[mTASK] 2H-WSe2 [P63/mmc], +1.12% shear strain between [1-100] and [11-20]: onset of strong absorption (10 per μm) = 1.856 eV, reflectance at 589 nm = 33.37 %, refractive index at 589 nm = 3.656, extinction coefficient at 589 nm = 0.518, refractive index at 193 nm = 2.418, extinction coefficient at 193 nm = 2.320 [measured: unstrained WSe2 (P63/mmc): refractive index = 4.5]